Calculations on Mn-doped GaN (P63mc, 2.78% of Ga sites substituted, 1.2×10²¹ cm⁻³) (periodic array of neutral dopants, at the undoped r2SCAN lattice, site symmetry 3m) with r²SCAN (remark: not checked against measurements) yield a mean nearest-neighbour distance of manganese of 1.979 Å, a minimum nearest-neighbour distance of Mn of 1.970 Å, a longest Mn nearest-neighbor bond length of 2.006 Å, a Mn offset from the regular lattice position of 0.00 Å, a net magnetic moment per dopant of 4 μB and a mean radius R_1 of the replaced atom's first coordination shell in the dopant-free host of 1.948 Å.